DFT results

According to r²SCAN+rVV10, R-3m Bi2Se3(0001) on Fm-3m KH(110) has a work of interfacial separation of 0.26 J/m^2, a shortest nearest-neighbour distance across the interface of 3.14 Å and an interfacial dipole energy of 1.28 eV.

According to a dielectric-dependent hybrid + SOC, a β-Ga2O3/β-(Al0.625Ga0.375)2O3 heterostructure (substrate: β-Al0.5Ga1.5O3(001)) has a conduction band offset of the second layer with respect to the first layer of 1.140 eV, a calculated band gap of the first layer of 5.150 eV and a calculated band gap of the second layer of 6.495 eV.

At the HSE06 + SOC level, a ZnTe/InAs heterostructure (substrate: InAs(110)) shows a valence band offset of the first layer with respect to the second layer of -0.123 eV, a calculated band gap of the first layer of 1.990 eV and a calculated band gap of the second layer of 0.300 eV.

At the r²SCAN+rVV10 level, GeSe(001) grown on AlGaAs2(001) [zincblende (100)] shows a work of interfacial separation of 0.54 J/m^2, a shortest nearest-neighbour distance across the interface of 2.39 Å and an interfacial dipole energy of -0.31 eV.

According to r²SCAN, a crystalline Mo3NbN4 gate electrode on amorphous HfSiO4 (remark: a learned potential made the glass; this method failed its lab check) has an effective workfunction Φ_eff of 4.109 eV.

According to r²SCAN with HSE06 band edges, the InP(100)–MoB interface (remark: this method failed its lab check) has an n-type barrier height of 0.34 eV and a p-type barrier height of 1.00 eV.

At the r²SCAN+rVV10 level, hexagonal C(0001) grown on AlPO4(0001) shows a shortest nearest-neighbour distance across the interface of 3.07 Å and an interfacial dipole energy of -0.08 eV.

According to r²SCAN+rVV10 with HSE06 band edges, the GaAs(110)/K2O(111) heterojunction has a valence band offset of the film with respect to the substrate of -0.47 eV and a conduction band offset of the film with respect to the substrate of -2.38 eV.

At the r²SCAN with hybrid band edges level, amorphous Al0.9Nb0.1O1.6/GaN (remark: a learned potential made the glass) shows a hole tunneling barrier of 1.332 eV.

According to r²SCAN+rVV10, SnO2(110) grown on BeS(110) has a work of interfacial separation of 0.65 J/m^2, a shortest nearest-neighbour distance across the interface of 1.59 Å and an interfacial dipole energy of -0.01 eV.

According to r²SCAN+rVV10, the AlGaAs2(112) [zincblende (110)]/InGaAs2(112) [zincblende (110)] heterojunction, lattice match 2 (remark: not checked against measurements) has a valence band offset of the film with respect to the substrate of -0.39 eV and a conduction band offset of the film with respect to the substrate of 0.75 eV.

According to r²SCAN+rVV10, LaOCl(001) grown on Ti(10-10) (remark: this method missed its lab check) has an out-of-plane ε∞ of the film of 3.95.